First-principles data

reaction Zn(C2H5)(dmap)* → Zn(C2H5)* + dmap* on Cu(111), dmap: 1-dimethylamino-2-propoxide by RPBE//rev-vdW-DF2 (remark: DFT didn't follow the whole path; the reactant is unbound in this method, so this means little) => barrier height from the adsorbed reactant to the transition state 0.31 eV
clean Ru(0001) surface, C atom (in CH3O2S; bonded to 3 H and S) of reacted MeSO3H (split into CH3O2S (on Ru) and OH (on Ru)), coverage 0.99 × 10¹⁴ cm⁻² by r²SCAN on r²SCAN+rVV10 geometries (remark: other products may be lower) => net Bader charge of the carbon atom in the ground state -0.19 e, final-state partial charge on C from Bader analysis, including the charge of the core hole -1.17 e, adsorbate Bader electron gain in the core-hole state (overstates charge transfer) 0.62
amorphous SiO2 with 4.1 OH/nm², reaction O-H* + Hf(NMe2)4 → O-Hf(NMe2)3* + HNMe2 (Hf(NMe2)4 = tetrakis(dimethylamido)hafnium) at a full inhibitor layer of acetic acid (bound by AcOH + OH* → C2H3O2* + H2O; 3.4 per nm²), 1.45 nm² surface unit cell, gas-phase pressure of 10 Pa by transition-state theory on r²SCAN+rVV10 (remark: not checked against measurements; from a constrained structure, not a true saddle; one patch of a glass that a learned potential made; the slab has a lower form; with estimated vibrations) => log10 of the net rate per site in s⁻¹ at 150 °C, for this reaction in the absence of competing ones -6.8, log10 of the net rate per site in s⁻¹ at 250 °C, for this reaction in the absence of competing ones -6.5, log10 of the net rate per site in s⁻¹ at 350 °C, for this reaction in the absence of competing ones -6.3
SiCl-precovered (5.4 nm⁻²), Si-terminated CoSi2(111) with adsorbed OH, A = 1.12 nm² by rev-vdW-DF2 => d(O_ads–Si_surf), shortest 1.67 angstrom, length of the O–H bond in the adsorbed state 0.97 angstrom
thiophene adsorbed on W(110), with half a layer of O in threefold hollows (2×1), molecular adsorption, coverage 0.88 nm⁻² by r²SCAN+rVV10 => net Bader charge of the adsorbate 0.12 e, adsorption-induced work function change -0.79 eV
anatase polymorph of TiO2, (101)-oriented single-domain C2/m film, biaxial misfit strain um = -0.5%, crystal axes of parent anatase, 0 K, fixed-strain boundary conditions by LDA (remark: the same calculation in r2SCAN+rVV10 missed its lab check) => mean static relative permittivity 43.7, static dielectric constant perpendicular to the film 52.3, total (electronic + ionic) dielectric constant along a 55.1, zero-frequency dielectric constant for E ∥ b 49.0, total (ionic + electronic) dielectric constant in the c direction 27.0
reaction 4 Al(CH3)3(g) + 1/2 [ScI3]2(g) → Al3Sc(s) + AlI3(g) + 6 C2H6(g) by ωB97M-V with measured sublimation enthalpies and rev-vdW-DF2's formation energy of the solid (remark: this method missed its lab check) => ΔH_rxn(298 K) -2.55 eV
gas-phase DEA channel BH2(CH=CH2) + e⁻ → BH2⁻ + C2H3 by PBE0-D3(BJ)//ωB97X-D3(BJ) (remark: not checked against measurements; a ground state's spin is unsure) => thermochemical reaction threshold ΔE(0 K) 4.50 eV
NiSi (Pnma), fluorine at an interstitial site by PBEsol (remark: not checked against measurements; a host atom left its site as it relaxed) => E_f − E_f,min for F sites, Ni-rich limit bounded by zero native defect formation energy 1.65 eV, E_f − E_f,min for F sites, Si-rich limit bounded by zero native defect formation energy 1.92 eV, E_f − E_f,min for F sites at mid-range chemical potentials 0.88 eV
beta-WB (Cmcm), (010) top surface, current in that plane and perpendicular to [001], single crystal with fully diffuse surfaces by r²SCAN + a Boltzmann size-effect model (remark: not checked against measurements; its bulk resistivity comes from a calculation that missed its lab check) => 295 K resistivity of a 5 nm-thick film 25.2 micro-ohm cm, 295 K resistivity of a 10 nm-thick film 20.9 micro-ohm cm, 295 K resistivity of a 20 nm-thick film 18.7 micro-ohm cm
F_O in a-In2O3, at an O site with original In–O bond lengths of 2.09, 2.10 and 2.17 Å by HSE06 (remark: a learned potential made the glass; not checked against measurements; one site in one model) => ΔE for filling V_O with ½F2 (q = 0 → +1, EF = E_CBM, negative if favorable) -5.14 eV, ΔE for filling V_O with ½F2 (q = +2 → +1, EF = E_CBM, negative if favorable) -4.29 eV
4H-SiC (P63mc), strontium replacing carbon, 2a site, CN = 4 (Si), d_avg = 1.89 Å by r²SCAN with HSE06 band edges (remark: a lower state may be missing; an unsure finite-size correction; the host's gap may be too narrow) => (+3/+2) defect level above the top of the valence band 1.64 eV, (+3/+2) defect level below the bottom of the conduction band 1.50 eV
Sc3P2 (Pnma), r2SCAN structure, axes b < a < c by r2SCAN => resistivity–mean free path product for transport along a, constant-λ approximation 53.8 ×10⁻¹⁶ Ω m², product of bulk resistivity and electron mean free path for current along b, with constant mean free path 16.6 ×10⁻¹⁶ Ω m², ρ₀λ product along c (constant mean free path approximation) 61.7 ×10⁻¹⁶ Ω m², ratio λ/⟨σ⟩ of mean free path to direction-averaged conductivity (constant λ) 31.6 ×10⁻¹⁶ Ω m²
B-substituted wurtzite AlN (8.33% cation-site substitution), (0001) film, biaxial strain ε = +3%, one Al44B4N48 quasirandom cell, lowest-lying unconstrained +P to −P path found, 48 f.u. by HSE06 on r²SCAN+rVV10 geometries (remark: not checked against measurements) => polarization switching barrier 73.6 meV per formula unit
zinc-blende ZnSe (F-43m), interstitial C by DD-RSH-CAM (remark: a lower state may be missing; this method missed its lab check) => (0/-1) defect level above the top of the valence band 2.36 eV, (0/-1) defect level below the bottom of the conduction band 0.72 eV, (-1/-2) defect level above the top of the valence band 2.75 eV, (-1/-2) defect level below the bottom of the conduction band 0.33 eV
amorphous In-Ga-Zn-O (In:Ga:Zn = 10:1:1), O atom (neighbours In at 2.10 Å (which has 5 O), In at 2.10 Å (5 O), In at 2.19 Å (6 O)), pristine, quenched model 2 by HSE06 ΔSCF on r²SCAN geometries (remark: not checked against measurements; a learned potential made the glass) => O 1s core-level shift (CLS) from the mean O binding energy in the pristine film -0.26 eV
bare AlN(10-10), surface N atom (bonded to 3 Al, and to Hf of the adsorbate; level with the adsorbate-free surface's top heavy atom; one of 2 alike) beside intact adsorbed HfCl4, coverage 1.08 per nm² by PBEsol ΔSCF on r²SCAN+rVV10 geometries (remark: its lab check passed, but had no case like this) => nitrogen 1s ionisation energy referred to the adsorbate-free surface's vacuum level after calibration against a single measured line 401.64 eV, N 1s binding energy shift relative to the substrate peak 0.29 eV
C11b MoSi2(110)/TiN(111)/C11b MoSi2(110) junction with 7 atomic layers of N-terminated rock-salt TiN, films in order from the bottom, supercell of 3/7/3 surface cells, strained ≤ 0.8% to match, close-packed rows of each film at 19° then 19° to those of the film below by LAK + Landauer transport (remark: the same calculation in r2SCAN missed its lab check on sharp joins of pure metals; an idealized interface; sensitive to the cell, as the crystal has few channels) => AR 16.7 fΩ m², 1 − T̄ (T̄ = mean electron transmission probability) 63.7 %, Landauer conductance per unit cross-sectional area 0.03818 ×10¹⁵ S/m²
reaction Al(N(CH3)2)(Cp)* → Al(Cp)* + N(CH3)2* on Al-terminated Al3Ta(110) by harmonic transition-state theory on RPBE//rev-vdW-DF2 => lg(k_fwd/s⁻¹) at 200 °C 2.9, lg(k_fwd/s⁻¹) at 300 °C 4.7, lg(k_fwd/s⁻¹) at 400 °C 6.0, common logarithm of the rate constant of the back reaction in s⁻¹ per site, at 300 °C and unit coverages 7.0
ZnO, tantalum at an interstitial site, best-case growth conditions for incorporation, μ_Ta = -2.73 eV with the elemental standard state as zero by r²SCAN with HSE06 band edges (remark: a lower state may be missing; an unsure finite-size correction; not checked against measurements) => E_form at the VBM (q = +5) -5.03 eV, formation energy for EF in the middle of the band gap 1.33 eV
adsorbed CH3Cl on β-phase Mo2N(001) with a mixed Mo–N termination by detailed balance with unit sticking on optB88-vdW//rev-vdW-DF2 (remark: the same calculation in rev-vdW-DF2 missed its lab check on binding energies) => common logarithm of the desorption rate coefficient k_des in s⁻¹ at 200 °C 7.2, common logarithm of the desorption rate coefficient k_des in s⁻¹ at 300 °C 8.5, common logarithm of the desorption rate coefficient k_des in s⁻¹ at 400 °C 9.4
monolayer In2Se3 with the α-In2Se3-type structure, at -1% biaxial strain, uniform polarization reversal at fixed lattice, starting with the fourfold metal below and sixfold above, s is the path length over all atoms by r²SCAN+rVV10 (remark: not checked against measurements) => height of the middle anion above the metals' mean at s = 1.9 Å 0.14 Å, height of the middle anion above the metals' mean at s = 2.21 Å 0.07 Å, height of the middle anion above the metals' mean at s = 2.53 Å 0.00 Å
Co substituting for Si at the coincidence interface of B20 CoSi(001) with Ta-terminated WC-type TaN(0001), 1.54 nm² per antisite atom, 8:21 surface unit cells, rotation angle 0°, misfit strains of -0.5% and -1.5% taken up by TaN by r2SCAN (remark: this method missed its lab check; an idealized interface, with no sites tried inside the TaN; the host has moments that may be an artifact; the interface was relaxed in a higher electronic state; the conductor would break within itself first) => Rice–Wang cohesion change ΔW_sep per antisite atom on the TaN fracture surface (negative means embrittling, positive means strengthening) 1.66 eV, change in work of separation normalised per unit area, antisite on the TaN fracture surface 0.17 J/m2
MgO, vacancy–vacancy complex (V_O–V_Mg), charge -1, spin 1/2, about C4v symmetry, nucleus: O with 6 Mg at 2.09 to 2.11 Å, 6.33 Å from the atom with the most spin, mean of 4 alike by r²SCAN on HSE06 geometries => oxygen-17 quadrupole coupling constant (QCC) 0.10 MHz, atomic spin population (Voronoi partitioning) 0.001 electrons
gas-phase dissociative ionization e⁻ + Sn(nBu)Cl2 → Sn(nBu)Cl + Cl⁺ + 2 e⁻ by PBE0-D3(BJ)//ωB97X-D3(BJ) (remark: not checked against measurements) => thermochemical reaction threshold ΔE(0 K) 15.60 eV
CH2C(CH)CH2* → CH2C(C)CH2* + H* on the Al-terminated RuAl(100) surface by RPBE//rev-vdW-DF2 (remark: the barrier may be too low, as DFT didn't follow the whole path) => barrier height from the adsorbed reactant to the transition state 1.43 eV
Σ33 (441)[1-10] symmetric tilt grain boundary in fcc Al by PBEsol + Landauer transport (remark: the same calculation in r2SCAN missed its lab check) => AR 0.303 fΩ m², 1 − T̄ (T̄ = mean electron transmission probability) 30.6 %, Landauer conductance per unit cross-sectional area 1.010 ×10¹⁵ S/m²
O vacancy in amorphous In–Zn–O with a cation ratio In:Zn of 5:1, 174-atom supercell, sample 5, EF at the CBM, referenced to ½O2 by HSE06 (relaxed in HSE06) (remark: a learned potential made the glass; not checked against measurements; corrected for the glass's own relaxation) => minimum formation energy among the sites for charge +2 1.34 eV
GaN, vacancy–vacancy complex (V_N–V_Ga), charge +3, spin 3/2, about Cs symmetry, nucleus: N with 3 Ga at 1.93 to 1.94 Å, with the most spin, mean of 3 alike by r²SCAN on HSE06 geometries (remark: a state with opposed spins is lower; the ground state is unsure) => ¹⁴N NQCC 4.27 MHz, atomic spin population (Voronoi partitioning) 0.850 electrons
otherwise hydrogen-terminated Si(110) surface, band of the twist of SiH2 bonded to Cl and Si (one mode per cell) at the reacting site before the step SiH2Cl* → SiH* + HCl(g) (at two bonded surface atoms (Si-SiH2Cl and Si-H)), simulation cell of 1.3 nm² by PBEsol (remark: not checked against measurements; rough, from few k-points) => integrated IR absorption intensity per cell, summed over both in-plane polarisations 21 km/mol
amorphous Ga2O3, Ga atom (neighbours O at 1.84, 1.85, 1.87 and 1.89 Å; nearest metal Ga at 2.93 Å; 4.32 Å from the defect) at an O vacancy (charge +1; the missing O was bonded to 3 Ga; nearest metals Ga at 1.7 Å, Ga at 2.1 Å, Ga at 2.4 Å, Ga at 3.2 Å and Ga at 3.4 Å) by HSE06 on r²SCAN geometries (remark: a learned potential made the glass; this form is never the stable one in HSE06) => integrated s spin density within the atom's PAW sphere 0.003 electrons, atomic p spin population (PAW sphere) 0.002 electrons, d-orbital spin population in the atom's PAW sphere 0.000 electrons
underdense amorphous InGaZnO4 of density 5.24 g/cm³, O atom (neighbours Ga at 1.84 Å (which has 4 O), Ga at 1.96 Å (5 O), In at 2.11 Å (5 O); 2.43 Å from the defect) at an O vacancy (charge +2; the missing O was bonded to 1 In, 1 Ga and 1 Zn; nearest metals In at 2.5 Å, Zn at 2.7 Å, Ga at 2.8 Å, Zn at 3.0 Å and In at 3.1 Å) by r²SCAN with half a core hole (remark: such values missed their lab check; a learned potential made the glass) => defect-induced shift of the same atom's O K-edge onset -0.25 eV, ΔE_centroid (O K-edge XAS, relative to the same atom without the defect) -0.21 eV